Simulation summary

| Formula | System | Theory | Remark | Result |
|---|---|---|---|---|
| amorphous indium-zinc oxide (5:1 In:Zn) | In atom (bonded to 4 O; 3.01 Å from the defect) at an O vacancy holding one H (charge +1; as H on metal; the missing O was bonded to 3 In and 1 Zn; nearest metals In at 2.0 Å, Zn at 2.5 Å, In at 2.6 Å, In at 2.8 Å and In at 3.0 Å) | LAK on r²SCAN geometries | such values missed their lab check, which had only other elements; a learned potential made the glass | ¹¹⁵In nuclear quadrupole coupling constant (C_Q) 285 MHz |
| amorphous indium-gallium oxide (3:1 In:Ga) | In atom (bonded to 6 O at 2.08 to 2.24 Å), non-defective cell, melt-quench realization 3 | HSE06 on r²SCAN geometries | such values missed their lab check, which had only other elements; a learned potential made the glass | ¹¹⁵In nuclear quadrupole coupling constant (C_Q) -194 MHz |
| amorphous In-Ga-Zn-O (In:Ga:Zn = 2:1:1) | In atom (bonded to 6 O at 2.10 to 2.44 Å), non-defective cell, melt-quench realization 4 | LAK on r²SCAN geometries | such values missed their lab check, which had only other elements; a learned potential made the glass | ¹¹⁵In nuclear quadrupole coupling constant (C_Q) -177 MHz |
| a-InGaZnO4 (cooling rate 3 K/ps) | In atom (bonded to 5 O; 1.97 Å from the defect) at an O vacancy (charge +2; the missing O was bonded to 2 In, 1 Ga and 1 Zn; nearest metals In at 2.0 Å, Zn at 2.1 Å, Ga at 2.3 Å, In at 2.8 Å and In at 2.8 Å) | LAK on r²SCAN geometries | such values missed their lab check, which had only other elements; a learned potential made the glass; includes a lasting rearrangement of the glass; the sign means little, as η is near 1 | ¹¹⁵In nuclear quadrupole coupling constant (C_Q) -157 MHz |
| amorphous In-Ga-Zn-O (In:Ga:Zn = 3:1:1) | In atom (with a share of the trapped electrons; neighbours O at 2.15 and 2.18 Å; nearest metal Zn at 2.85 Å; 1.23 Å from the defect) at an O vacancy (charge 0; the missing O was bonded to 1 In and 3 Zn; nearest metals In at 1.2 Å, Zn at 2.0 Å, Zn at 2.4 Å, Zn at 2.8 Å and Zn at 3.3 Å) | LAK on r²SCAN geometries | such values missed their lab check, which had only other elements; a learned potential made the glass; the sign means little, as η is near 1 | ¹¹⁵In nuclear quadrupole coupling constant (C_Q) 441 MHz; η (EFG) 0.97 |
| amorphous In-Ga-Zn-O (In:Ga:Zn = 5:1:3) | In atom (bonded to 4 O; to 5 O without the defect; 2.56 Å from the defect) at an O vacancy holding two H (charge 0; as two H on metals; the missing O was bonded to 3 In and 1 Zn; nearest metals In at 1.9 Å, In at 2.5 Å, In at 2.5 Å, Zn at 2.6 Å and In at 3.6 Å) | HSE06 on r²SCAN geometries | such values missed their lab check, which had only other elements; a learned potential made the glass | ¹¹⁵In nuclear quadrupole coupling constant (C_Q) -316 MHz |
| amorphous In-Ga-Zn oxide (In:Ga:Zn = 1:1:4) | In atom (bonded to 4 O; 3.43 Å from the defect) at an O vacancy (charge 0; the missing O was bonded to 4 Zn; nearest metals Zn at 1.7 Å, Zn at 1.8 Å, Zn at 2.0 Å, Zn at 2.1 Å and Zn at 2.8 Å) | r2SCAN meta-GGA | such values missed their lab check, which had only other elements; a learned potential made the glass | ¹¹⁵In nuclear quadrupole coupling constant (C_Q) -172 MHz; η (EFG) 0.54 |
| amorphous In-Ga oxide (In:Ga = 1:1) | In atom (bonded to 5 O; 3.98 Å from the defect) at interstitial H (charge +1; as a hydroxyl; nearest metals Ga at 2.4 Å, In at 2.6 Å, In at 2.6 Å, In at 2.9 Å and In at 3.2 Å) | r2SCAN meta-GGA | such values missed their lab check, which had only other elements; a learned potential made the glass | ¹¹⁵In nuclear quadrupole coupling constant (C_Q) 264 MHz; η (EFG) 0.86 |
| amorphous indium-zinc oxide (2:1 In:Zn) | In atom (bonded to 6 O; 3.42 Å from the defect) at an O vacancy holding one H (charge -1; as H on metal; the missing O was bonded to 3 In and 1 Zn; nearest metals In at 1.8 Å, In at 2.0 Å, Zn at 2.1 Å, In at 3.2 Å and In at 3.4 Å) | HSE06 on r²SCAN geometries | such values missed their lab check, which had only other elements; a learned potential made the glass; it may ionize in a larger cell; metals trap two of the electrons, and in HSE06 such forms are almost never as stable as charge +1; includes a lasting rearrangement of the glass | ¹¹⁵In nuclear quadrupole coupling constant (C_Q) 154 MHz |
| amorphous In2O3 | In atom (bonded to 5 O; to 6 O without the defect; 3.84 Å from the defect) at an O vacancy (charge +2; the missing O was bonded to 3 In; nearest metals In at 2.5 Å, In at 2.9 Å, In at 3.2 Å, In at 3.6 Å and In at 3.8 Å) | LAK on r²SCAN geometries | such values missed their lab check, which had only other elements; a learned potential made the glass; includes a lasting rearrangement of the glass | ¹¹⁵In nuclear quadrupole coupling constant (C_Q) -210 MHz |
| amorphous In-Ga-Zn-O (In:Ga:Zn = 10:1:1) | In atom (neighbours O at 2.09, 2.11, 2.19 and 2.24 Å; H at 1.85 Å; nearest metal In at 3.25 Å; 1.85 Å from the defect) at an O vacancy holding one H (charge +1; as H on metal; the missing O was bonded to 4 In; nearest metals In at 2.2 Å, In at 2.2 Å, In at 2.5 Å, In at 3.1 Å and Zn at 3.4 Å) | r2SCAN meta-GGA | such values missed their lab check, which had only other elements; a learned potential made the glass | ¹¹⁵In nuclear quadrupole coupling constant (C_Q) -174 MHz; η (EFG) 0.17 |
| amorphous indium-zinc oxide (1:1 In:Zn) | In atom (bonded to 6 O at 2.09 to 2.26 Å), non-defective cell, melt-quench realization 2 | r2SCAN meta-GGA | such values missed their lab check, which had only other elements; a learned potential made the glass | ¹¹⁵In nuclear quadrupole coupling constant (C_Q) 141 MHz; η (EFG) 0.85 |
| amorphous In-Ga-Zn-O (In:Ga:Zn = 2:2:1) | In atom (bonded to 5 O and 1 H; to 6 O without the defect; 1.93 Å from the defect) at interstitial H (charge -1; as H on metal; nearest metals Zn at 1.9 Å, In at 1.9 Å, In at 2.1 Å, In at 3.2 Å and In at 3.3 Å) | HSE06 on r²SCAN geometries | such values missed their lab check, which had only other elements; a learned potential made the glass; usually not the lowest form at this charge | ¹¹⁵In nuclear quadrupole coupling constant (C_Q) -151 MHz |
| amorphous In-Ga-Zn-O (In:Ga:Zn = 4:2:3) | In atom (bonded to 5 O and 1 H; to 6 O without the defect; 2.26 Å from the defect) at an O vacancy holding one H (charge +1; as H on metal; the missing O was bonded to 3 In and 1 Zn; nearest metals In at 2.1 Å, In at 2.3 Å, Zn at 2.3 Å, In at 2.4 Å and Zn at 3.2 Å) | HSE06 on r²SCAN geometries | such values missed their lab check, which had only other elements; a learned potential made the glass | ¹¹⁵In nuclear quadrupole coupling constant (C_Q) 307 MHz |
| amorphous In-Ga-Zn-O (In:Ga:Zn = 2:1:2) | In atom (bonded to 5 O at 2.03 to 2.25 Å), non-defective cell, melt-quench realization 1 | r2SCAN meta-GGA | such values missed their lab check, which had only other elements; a learned potential made the glass | ¹¹⁵In nuclear quadrupole coupling constant (C_Q) -238 MHz; η (EFG) 0.57 |
| amorphous indium-zinc oxide (1:3 In:Zn) | In atom (bonded to 6 O; to 5 O without the defect; 3.31 Å from the defect) at an O vacancy holding one H (charge -1; as H on metal; the missing O was bonded to 4 Zn; nearest metals Zn at 1.3 Å, Zn at 1.7 Å, Zn at 1.7 Å, Zn at 2.8 Å and In at 3.3 Å) | HSE06 on r²SCAN geometries | such values missed their lab check, which had only other elements; a learned potential made the glass; it may ionize in a larger cell; metals trap two of the electrons, and in HSE06 such forms are almost never as stable as charge +1; includes a lasting rearrangement of the glass | ¹¹⁵In nuclear quadrupole coupling constant (C_Q) 146 MHz |
| amorphous In-Ga-Zn-O (In:Ga:Zn = 3:1:2) | In atom (bonded to 5 O; 3.40 Å from the defect) at interstitial H (charge -1; as H on metal; nearest metals In at 1.7 Å, Ga at 2.9 Å, In at 3.0 Å, In at 3.4 Å and In at 3.4 Å) | r2SCAN meta-GGA | such values missed their lab check, which had only other elements; a learned potential made the glass; usually not the lowest form at this charge | ¹¹⁵In nuclear quadrupole coupling constant (C_Q) -208 MHz; η (EFG) 0.10 |
| amorphous In-Ga-Zn oxide (In:Ga:Zn = 5:1:6) | In atom (bonded to 5 O at 2.09 to 2.22 Å), defect-free, quenched sample 2 | r²SCAN with semicore states | such values missed their lab check, which had only other elements; a learned potential made the glass; the sign means little, as η is near 1 | ¹¹⁵In nuclear quadrupole coupling constant (C_Q) 161 MHz |